First-principles data

Q: What does r²SCAN+rVV10 give for a surface O atom (bonded to 3 Zr; 1.7 Å below the surface's top heavy atom; one of 6 alike) of hydroxylated m-ZrO2(-111) with 2.3 terminal OH, 2.3 bridging OH and 2.3 H2O per nm²?
A: The shortest O–Zr bond is 2.17 angstrom and the largest bond length d(O–Zr) is 2.19 angstrom.